DFT results

an unsupported ultrathin film of alpha-phase Al2O3 (corundum, R-3c) consisting of 7 cation layers parallel to (01-12) (orientation given in the axes of a 4.8 × 4.8 × 13.0 Å cell, both faces clean) was studied in r²SCAN+rVV10 (remark: this method missed its lab check), where its percentage change from bulk in the separation of cation layers 1 and 2 (labelled from the surface whose vacuum level is higher) equals -8.9 %, its percentage change from bulk in the separation of cation layers 2 and 3 (labelled from the surface whose vacuum level is higher) equals 2.7 %, its percentage change from bulk in the separation of cation layers 3 and 4 (labelled from the surface whose vacuum level is higher) equals -0.5 %, its percentage change from bulk in the separation of cation layers 4 and 5 (labelled from the surface whose vacuum level is higher) equals -0.7 %, its percentage change from bulk in the separation of cation layers 5 and 6 (labelled from the surface whose vacuum level is higher) equals 2.8 % and its percentage change from bulk in the separation of cation layers 6 and 7 (labelled from the surface whose vacuum level is higher) equals -9.8 %.
The reaction SiCl3* + H* → SiCl2* + HCl(g) (elimination from an adsorbed fragment; the group's Cl leaves with the other site's H) at neighbouring atoms of two dimers in one row (Si-SiCl3 and Si-H) on otherwise H-covered Si(001)-2×1 (2.36 nm² cell) was studied in RPBE//r²SCAN+rVV10 (remark: not checked against measurements), where its reaction energy to separated products at the most favourable site found equals 1.54 eV.
the Sr-Pt compound SrPt5 (P6/mmm) (r2SCAN-relaxed structure) was studied in GGA-PBEsol, where its specific Sharvin conductance, (0001) plane equals 0.662 ×10¹⁵ S/m², its specific Sharvin conductance, (10-10) plane equals 0.494 ×10¹⁵ S/m², its specific Sharvin conductance, (11-20) plane equals 0.502 ×10¹⁵ S/m² and its specific Sharvin conductance, (10-11) plane equals 0.654 ×10¹⁵ S/m².
Within ωB97M-V//PBE0-D3(BJ), the gas-phase reaction Ru(acac)3 + H2O → Ru(OH)(acac)2 + Hacac (acac: acetylacetonato) (remark: not checked against measurements; the saddle lies below the separated products; the barrier from the reactants' complex may be much higher) is found to have a ΔH^‡ at 298 K for one step, referenced to isolated reactants of 87.3 kJ/mol, a ΔG‡ (298 K, 1 bar), one step, relative to separated reactants of 131 kJ/mol, a ΔG‡ (500 K, 1 bar), one step, relative to separated reactants of 162 kJ/mol and a ΔG‡ (700 K, 1 bar), one step, relative to separated reactants of 192 kJ/mol.
MoO2(ads) on hex. MoSi2(10-11) (Si-term.) was studied in r²SCAN+rVV10//rev-vdW-DF2 (remark: the same calculation in rev-vdW-DF2 missed its lab check on binding energies), where its free energy of adsorption with harmonic vibrational contributions at 200 °C and 10 Pa equals -4.72 eV, its free energy of adsorption with harmonic vibrational contributions at 300 °C and 10 Pa equals -4.42 eV and its free energy of adsorption with harmonic vibrational contributions at 400 °C and 10 Pa equals -4.13 eV.
the ilmenite phase of GdScO3 (R-3 structure at its equilibrium lattice parameters) was studied in r²SCAN+rVV10 (remark: not checked against measurements; the ilmenite-type cell's phonons weren't tested), where its min. lattice const. equals 5.563 Å, its median of the lattice constants a, b and c equals 5.563 Å, its longest cell parameter equals 14.742 Å, its V_cell/Z equals 65.84 Å^3 and its largest deviation of an atom from its ideal position equals 0.12 Å.
HCHO adsorbed on bare C54-TiSi2(001) (coverage 0.64 per nm², intact) was studied in rev-vdW-DF2 (remark: the thin slab distorts; the surface is metastable, as it has a lower form), where its shortest O-Ti bond length between adsorbate and surface equals 2.21 Å.
gaseous GaH(OH)2⁻ (doublet, anion of: hydridodihydroxogallium) was studied in ωB97X-D3(BJ), where its lowest integrated spin density on one hydroxyl ligand (Hirshfeld partitioning) equals 0.07 and its highest sum of Hirshfeld atomic spin populations over one hydroxo ligand equals 0.09.
an O vacancy with added N near the interface of amorphous SiO2 on amorphous InGaZnO4 (model 2) (0.5 Å into the amorphous InGaZnO4 from interface 1) was studied in HISS (remark: one site in one model; a metastable level in HSE06; the glass itself may hold the carrier; includes a wider rearrangement of the stack; the same calculation in HSE06 missed its lab check), where its ε(+1/0) − E_VBM, a-InGaZnO4 equals 0.97 eV.
Within r²SCAN, an In atom (with a share of the trapped electrons; neighbours O at 2.11, 2.20, 2.28 and 2.28 Å; nearest metal In at 2.91 Å; 2.24 Å from the defect) at an O vacancy (charge 0; the missing O was bonded to 4 In; nearest metals In at 1.9 Å, In at 2.2 Å, In at 2.6 Å, In at 2.7 Å and Zn at 3.2 Å) in amorphous indium gallium zinc oxide with an atomic ratio of In:Ga:Zn = 2:1:1 (remark: a learned potential made the glass) is found to have a change in atomic-sphere s occupancy Δns (same atom, with the defect minus without) of 0.14.
the cleavage of the Si-N bond in Si(NH2)F2-NHSiH3 (a Si3N4 model cluster) by aqueous F⁻ (3 additional explicit H₂O, etchant at 1 mol L⁻¹, associative reaction path) was studied in LC-ωPBE-D3(BJ)/SMD//B3LYP-D4 (remark: this method missed its lab check; the change with temperature is unreliable; ωB97M-V's Si-N barriers are far below those from measured etch rates), where its log10 of the per-bond transition state theory rate in s⁻¹ at 80 °C in 1 M etchant equals 2.3.
Within r²SCAN + Boltzmann transport, H/Cu(111) (fcc) with one H adatom per cell (89 Å² surface supercell) (remark: this method missed its lab check) is found to have a drift-momentum loss fraction 1 − p on electron scattering (specular = 0) of 0.374, a Δρ·d per surface, thick-film limit of 4.36 μΩ cm nm, a diffuse electron scattering cross section per defect of 15.5 Å² and an added resistivity × thickness versus the clean surface, scaled to one defect per nm² of 1.81 μΩ cm nm.
the gas-phase dissociative ionization e⁻ + Ru(CO)(CNMe) → Ru(CO) + CNMe⁺ + 2 e⁻ (CNMe: methyl isocyanide) was studied in ωB97M-V//ωB97X-D3(BJ) (remark: not checked against measurements; a ground state's spin is unsure), where its thermochemical reaction threshold ΔE(0 K) equals 12.94 eV.
Within r²SCAN on r²SCAN+rVV10 geometries, an O atom (in C3H8ClOSi; bonded to H and Si; accepting an H bond from O, donating an H bond to O) of the adsorbed product of the step O-Si(nPr)Cl2* + H2O → O-Si(nPr)Cl(OH)* + HCl (earlier: Si(nPr)Cl3 binds at O-H and loses Cl as HCl) on α-cristobalite SiO2(101) with 4.9 single silanols per nm² (coverage 0.61 per nm²) (remark: the product may have lower forms) is found to have a Bader charge on O in the ground state of -1.48 e, a QTAIM charge of O in the presence of the core hole, including the hole's charge of -0.89 e and a core-hole-induced increase in the adsorbate's Bader electron count (overestimates CT) of 0.13.
Within B2GP-PLYP-D3(BJ)//ωB97X-D3(BJ), the dissociative attachment process e + WClBr → Br + WCl⁻ in the gas phase (remark: not checked against measurements; includes a large, rough spin-orbit shift; a ground state's spin is unsure) is found to have a thermochemical reaction threshold ΔE(0 K) of 2.46 eV.
Within ωB97M-V//r²SCAN+rVV10, the reaction Hf(C2H5)4* → Hf vacancy + Hf(C2H5)4(g) at a top Hf atom (originally bonded to 4 O and 3 Cl) on Cl-terminated m-HfO2(-111) (9.2 Cl nm⁻²) (simulation cell with a 1.31 nm² cross-section parallel to the surface) (remark: not checked against measurements; includes the strain of a crowded layer; may include a rearrangement of the surface) is found to have an etch product desorption energy of 1.65 eV.
Fe_Mo in Mo (molybdenum) (Im-3m) was studied in RPBE + defect scattering theory, where its Δρ0/c in the dilute limit equals 2.87 μΩ cm per at.%.
The reaction O-H* + HfCl4 → O-HfCl3* + HCl on w-CoO(0001) with a bridging OH density of 5.7 × 10¹⁴ cm⁻² (Co native oxide model) (cell footprint 1.40 nm²) was studied in r²SCAN+rVV10 (remark: other bonds change too; the saddle covers only an earlier part of the step; the saddle covers only part of the step), where its net Bader charge of the reacting O atom at the TS equals -1.30 e, its net Bader charge of the reacting H atom at the TS equals 0.60 e, its net Bader charge of the reacting Hf atom at the TS equals 2.56 e and its net Bader charge of the reacting Cl atom at the TS equals -0.75 e.
Within B2GP-PLYP-D3(BJ)//ωB97X-D3(BJ), O-atom loss on electron ionization of gaseous IrOCl3 (products: IrCl3⁺ + O + 2 e⁻) (remark: not checked against measurements; a ground state's spin is unsure) is found to have a thermochemical reaction threshold ΔE(0 K) of 13.50 eV.
Within scalar-relativistic MP2, the Ni–Ag pair (neutral atoms, isolated) (lowest-lying state found, measured from the free-atom dissociation limit) (remark: not checked against measurements) is found to have an interaction energy ΔE_int at 0.9 Å of 216.3 eV, an interaction energy ΔE_int at 1 Å of 136.3 eV, an interaction energy ΔE_int at 1.1 Å of 86.51 eV, an interaction energy ΔE_int at 1.2 Å of 54.92 eV, an interaction energy ΔE_int at 1.4 Å of 21.47 eV and an interaction energy ΔE_int at 1.5 Å of 12.92 eV.
Within r²SCAN+rVV10, MoF6 adsorbed on bare β-Mo2N(001) (coverage 0.69 per nm², intact) (remark: partly dissociated, with a bond stretched by over 18%; the surface is metastable, as it has a lower form) is found to have a Bader net charge on the adsorbed molecule or its fragments of -1.60 e and an adsorbate-induced work function change of 1.25 eV.
the W-Al compound WAl4 (Cm) (after r2SCAN structural relaxation, unit cell with c < a < b) was studied in r²SCAN with spin–orbit coupling, where its vF (Fermi-surface average) equals 3.66 ×10⁵ m/s.
The reaction Si-N + H2O → Si-OH + H-N of one molecule with one Si-N bond in amorphous SiBCN with 8 at.% H (Si28B24N54C8H10 model) (at one 1.71 Å bond picked as typical, with the attacked Si bonded to 3 N and 1 C, and the leaving N to 1 H and 2 Si at angles of 114° and 128° to the bond, in the product) was studied in r²SCAN+rVV10 (remark: the glass is a bond-switching model; the attacked bond doesn't fully break), where its Bader charge on Si at the site of attack equals 3.05 e, its atoms-in-molecules (AIM) net charge of the leaving nitrogen equals -1.70 e, its AIM charge on the oxygen atom from the reactant molecule equals -1.40 e and its Bader charge q(H) of the transferred atom equals 0.46 e.
the reaction CH3C* → CH2C* + H* on Si-terminated tetragonal WSi2(112) was studied in RPBE//rev-vdW-DF2 (remark: not checked against measurements; the surface itself rearranges), where its reaction energy E_rxn, non-interacting separate adsorbates equals 0.26 eV.
the gas-phase reaction SiH3(OtBu) → SiH3(OH) + Me2C=CH2 was studied in transition-state theory on ωB97M(2)//PBE0-D3(BJ) (remark: not checked against measurements), where its log10 of the high-pressure-limit rate constant in s⁻¹ at 200 °C equals -12.4, its log10 of the high-pressure-limit rate constant in s⁻¹ at 300 °C equals -7.8 and its log10 of the high-pressure-limit rate constant in s⁻¹ at 400 °C equals -4.6.
An O atom (bonded to 1 In and 3 Zn; 3.68 Å from the defect) at interstitial H (charge -1; as H on metal; nearest metals Zn at 1.7 Å, In at 1.9 Å, In at 2.8 Å, Zn at 3.0 Å and Zn at 3.2 Å) in amorphous indium gallium zinc oxide with an atomic ratio of In:Ga:Zn = 3:1:2 was studied in HSE06 on r²SCAN geometries (remark: such values missed their lab check; a learned potential made the glass; usually not the lowest form at this charge; includes a lasting rearrangement of the glass; the sign means little, as η is near 1), where its ¹⁷O quadrupole coupling C_Q (eQV_zz/h) equals 3.38 MHz.
Within RPBE, O2 on clean Pd(111) (undissociated, 0.95 molecules/nm²) (remark: the same calculation in r2SCAN+rVV10 missed its lab check) is found to have an adsorption energy E_ads (negative = exothermic) of -0.35 eV.
the gas-phase reaction RuH2(PF3)4 → RuH2(PF3)3 + PF3 was studied in a collision-limit estimate on r²SCAN-D4//PBE0-D3(BJ) (remark: not checked against measurements), where its log10(k∞,max/s⁻¹) at 200 °C equals -2.5, its log10(k∞,max/s⁻¹) at 300 °C equals 1.2 and its log10(k∞,max/s⁻¹) at 400 °C equals 3.9.
Sb_Hf in ordered Hf0.5Zr0.5O2 (Pc) (polar orthorhombic phase, Hf and Zr in alternate (001) planes, charge -2, spin 1/2, about C1 symmetry, nucleus: O with 2 Zr at 2.11 to 2.16 Å, 1 Hf at 2.19 Å and 1 Sb at 2.36 Å, 5.43 Å from the atom with the most spin) was studied in HSE (remark: this charge is never the stable one; a lower, rearranged state exists), where its Fermi contact hyperfine coupling a_iso of ¹⁷O equals -10.1 MHz, its uniaxial hyperfine constant b of the oxygen-17 nucleus (A∥ = a + 2b) equals -0.61 MHz, its CQ(¹⁷O) equals -0.84 MHz, its EFG asymmetry parameter η equals 0.34, its spin-up minus spin-down electron count in the atom's Voronoi cell equals 0.007 electrons and its l = 0 projected spin population in the atom's PAW sphere equals 0.001 electrons.
the Pt-Cu-In compound Pt2CuIn (P4/mmm) was studied in r²SCAN with spin–orbit coupling (remark: not checked against measurements), where its λ equals 0.164, its electron–phonon transport coupling parameter λtr for current along a equals 0.169, its transport EPC constant λtr (c axis) equals 0.182 and its Allen-Dynes logarithmic average phonon frequency equals 11.0 meV.
Within r²SCAN with HSE06 band edges, Cl_i in YAG (YAG) (Ia-3d) (optimal growth conditions for doping, Cl at -1.2 eV on a chemical-potential scale where the pure element is 0) (remark: a lower state may be missing; the guest may have taken a host atom's site; not checked against measurements) is found to have a formation energy at the VBM for charge state -1 of 9.70 eV and a defect formation energy E^f for a mid-gap Fermi level of 6.57 eV.
Al(N(CH3)2)2(Me-amd) adsorbed on Al-terminated RuAl(100) (Me-amd: N,N'-dimethylacetamidinate) was studied in rev-vdW-DF2, where its minimum adsorbate–surface Al–Ru distance equals 2.53 Å, its shortest Al_ads–Al_surf distance equals 2.64 Å, its minimum adsorbate–surface N–Al distance equals 2.03 Å, its d_max(Al-N) within the adsorbate equals 2.00 Å, its d_max(C-N) within the adsorbate equals 1.47 Å and its length of the C–C bond in the adsorbed state equals 1.51 Å.